Computed values

Crystal	Space group	Theory	Energy above the other structure by the RPA [meV per atom]
B2 NiGa	Pm-3m	the RPA on two polymorphs (on r²SCAN's orbitals)	15
ZrTaC₂	I4₁/amd, tetragonal	the RPA on two polymorphs (on r²SCAN's orbitals)	33